| Crystal | System | Functional | Remark | Result | expt. |
|---|---|---|---|---|---|
| La-doped anatase TiO₂ with 4 La substituting for Ti and 2 oxygen vacancies per 8 formula units | lowest arrangement found, stress-free, space group P21/c, the ideal anatase cell's axes a ≤ b | DFT-LDA | not checked against measurements; the anatase cell is probably only metastable; the anatase cell is partly reconstructed | length of lattice vector a 3.711 Å; length of lattice vector b 3.969 Å; unit cell parameter c 11.673 Å; volume per formula unit 42.61 Å3; maximum deviation of the cell angles from 90° 7.5 deg | - |
| layered hexagonal (held flat) GaN with In on 33.3% of the cation sites | clamped to the wurtzite phase's (0001) plane at -2% biaxial strain, one quasi-random Ga32In16N48 cell | r2SCAN+rVV10 | not checked against measurements | unit-cell dimension a 3.229 Å; c lattice parameter 5.778 Å | - |
| hexagonal Laves phase ReBe₂ | - | RPBE | - | length of lattice vector a 4.3965 Å; unit-cell parameter c 7.1708 Å | a = 4.354, c = 7.101 Å (MgZn2 type) |
| zinc blende Al0.67Sc0.33N with Gd on 8.33% of the cation sites | stress-free, one quasi-random Al28Sc16Gd4N48 cell | r2SCAN meta-GGA | not checked against measurements | unit-cell dimension a 4.614 Å | - |